Within r2SCAN ΔSCF on r2SCAN+rVV10 geometries, a surface Al atom (bonded to 3 O, and to N of the adsorbate; 0.3 Å above the adsorbate-free surface's top heavy atom; one of 3 alike) beside intact adsorbed Zr(NEtMe)4 on pristine α-Al₂O₃(0001) (coverage 0.73 per nm²) (remark: its lab check passed, but had no case like this; its calibration, in a metal, may not carry over) is found to have a core-level Al 2p3/2 binding energy (from the vacuum level of the adsorbate-free surface, calibrated to one measured line) of 77.99 eV.
Within r2SCAN ΔSCF on r2SCAN+rVV10 geometries, a surface Al atom (bonded to 6 Ni and 3 Al, and to F of the adsorbate; 0.2 Å above the adsorbate-free surface's top heavy atom; one of 4 alike) beside intact adsorbed MoF6 on clean NiAl(110) (coverage 1.08 per nm²) (remark: its lab check passed, but had no case like this; partly dissociated, with a bond stretched by over 18%; its calibration, in a metal, may not carry over) is found to have a core-level Al 2p3/2 binding energy (from the Fermi level, calibrated to one measured line) of 72.84 eV.
Within RPBE ΔSCF on r2SCAN+rVV10 geometries, an Al atom (bonded to 3 C, and to O of the surface) of intact adsorbed AlMe3 on O(2×1)/Mo(110) with threefold-hollow adsorption at θ_O = 0.5 (coverage 0.89 per nm²) (remark: its lab check passed, but had no case like this; its calibration, in a metal, may not carry over; at best metastable, as a reacted form is lower) is found to have a core-level Al 2p3/2 binding energy (from the Fermi level, calibrated to one measured line) of 72.88 eV.
A surface Al atom (bonded to 6 Ru and Al, and to F of the adsorbate; 0.2 Å above the adsorbate-free surface's top heavy atom; one of 2 alike) beside intact adsorbed WF6 on clean RuAl(110) (coverage 1.00 per nm²) was studied in PBEsol ΔSCF on r2SCAN+rVV10 geometries (remark: its lab check passed, but had no case like this; partly dissociated, with a bond stretched by over 18%; its calibration, in a metal, may not carry over; at best metastable, as a reacted form is lower), where its core-level Al 2p3/2 binding energy (from the Fermi level, calibrated to one measured line) equals 72.44 eV.
An Al atom (bonded to 3 Cl, and to 2 O of the surface) of intact adsorbed AlCl3 on clean surface of InGaZnO₄ in the amorphous phase (coverage 0.86 per nm²) was studied in PBEsol ΔSCF on r2SCAN+rVV10 geometries (remark: its lab check passed, but had no case like this; one small patch, and a learned potential made the glass; its calibration, in a metal, may not carry over), where its core-level Al 2p3/2 binding energy (from the vacuum level of the adsorbate-free surface, calibrated to one measured line) equals 80.41 eV.
Within r2SCAN ΔSCF on r2SCAN+rVV10 geometries, an Al atom (bonded to 2 C and Cl, and to 2 Ni of the surface) of intact adsorbed AlMe2Cl on clean NiSi(010) (Pnma setting, b the shortest axis) (coverage 0.89 per nm²) (remark: its lab check passed, but had no case like this; the thin slab distorts; the surface is metastable, as it has a lower form; its calibration, in a metal, may not carry over; at best metastable, as a reacted form is lower) is found to have a core-level Al 2p3/2 binding energy (from the Fermi level, calibrated to one measured line) of 73.20 eV.
Within PBEsol ΔSCF on r2SCAN+rVV10 geometries, a surface Al atom (bonded to 6 Al, and to F of the adsorbate; 0.4 Å above the adsorbate-free surface's top heavy atom) beside reacted CF2 (split into CF (on Al) and F (on Al)) on pristine Al(111) (coverage 0.91 per nm²) (remark: its lab check passed, but had no case like this; other products may be lower) is found to have a core-level Al 2p3/2 binding energy (from the Fermi level, calibrated to one measured line) of 72.94 eV and a core-level Al 2p3/2 binding-energy shift (relative to the substrate's own line) of 0.29 eV.
Within r2SCAN ΔSCF on r2SCAN+rVV10 geometries, a surface Al atom (bonded to 3 N, and to C of the adsorbate; level with the adsorbate-free surface's top heavy atom) beside reacted AlMe3 (split into C2H6Al (on Al and N) and CH3 (on Al)) on bare AlN(10-10) (coverage 1.08 per nm²) (remark: its lab check passed, but had no case like this; its calibration, in a metal, may not carry over; other products may be lower) is found to have a core-level Al 2p3/2 binding energy (from the vacuum level of the adsorbate-free surface, calibrated to one measured line) of 78.31 eV.
Within PBEsol ΔSCF on r2SCAN+rVV10 geometries, an Al atom (in C2H6Al; bonded to 2 C, and to 2 O of the surface) of the adsorbed product of the step O-H* + AlMe3 → O-AlMe2* + CH4 on OH-terminated amorphous Ta₂O₅ (4.7 OH nm⁻²) (coverage 0.79 per nm²) (remark: its lab check passed, but had no case like this; one small patch, and a learned potential made the glass; the surface is metastable, as it has a lower form; its calibration, in a metal, may not carry over; the product may have lower forms) is found to have a core-level Al 2p3/2 binding energy (from the vacuum level of the adsorbate-free surface, calibrated to one measured line) of 77.08 eV.
Within PBEsol ΔSCF on r2SCAN+rVV10 geometries, an Al atom (in C4H10Al; bonded to 2 C, and to O of the surface) of reacted AlEt3 (split into C4H10Al (on O) and C2H5 (on Si)) on OH-terminated amorphous SiO₂ (4.1 OH nm⁻²) (coverage 0.69 per nm²) (remark: its lab check passed, but had no case like this; one small patch, and a learned potential made the glass; the surface is metastable, as it has a lower form; its calibration, in a metal, may not carry over; other products may be lower) is found to have a core-level Al 2p3/2 binding energy (from the vacuum level of the adsorbate-free surface, calibrated to one measured line) of 79.16 eV.
An Al atom (in AlCl3; bonded to 3 Cl, and to 2 Si and 2 Ti of the surface) of reacted AlCl3 (inserted into a surface bond) on clean (001) face of TiSi₂ in the C54 structure (coverage 0.64 per nm²) was studied in r2SCAN ΔSCF on r2SCAN+rVV10 geometries (remark: its lab check passed, but had no case like this; the thin slab distorts; the surface is metastable, as it has a lower form; its calibration, in a metal, may not carry over; other products may be lower), where its core-level Al 2p3/2 binding energy (from the Fermi level, calibrated to one measured line) equals 74.47 eV.
An Al atom (in C4H10Al; bonded to 2 C, and to Si of the surface) of the adsorbed product of the step Si-H* + AlEt3 → Si-AlEt2* + C2H6 on Si(100)-(2×1):H with H–Si–Si–H dimers (coverage 0.85 per nm²) was studied in HSE06 ΔSCF on r2SCAN+rVV10 geometries (remark: its lab check passed, but had no case like this; its calibration, in a metal, may not carry over; the product may have lower forms), where its core-level Al 2p3/2 binding energy (from the vacuum level of the adsorbate-free surface, calibrated to one measured line) equals 77.88 eV.
Within r2SCAN ΔSCF on r2SCAN+rVV10 geometries, an Al atom (bonded to O and 2 C, and to O of the surface) of intact adsorbed AlMe2(OiPr) on Ir(111)-(2×2) with 0.25 ML of O in fcc sites (coverage 0.98 per nm²) (remark: its lab check passed, but had no case like this; its calibration, in a metal, may not carry over; at best metastable, as a reacted form is lower) is found to have a core-level Al 2p3/2 binding energy (from the Fermi level, calibrated to one measured line) of 72.33 eV.
An Al atom (bonded to H and 2 C, and to 3 Rh of the surface) of intact adsorbed AlHMe2 on pristine Rh(111) (coverage 1.01 per nm²) was studied in RPBE ΔSCF on r2SCAN+rVV10 geometries (remark: its lab check passed, but had no case like this; its calibration, in a metal, may not carry over; at best metastable, as a reacted form is lower), where its core-level Al 2p3/2 binding energy (from the Fermi level, calibrated to one measured line) equals 72.83 eV.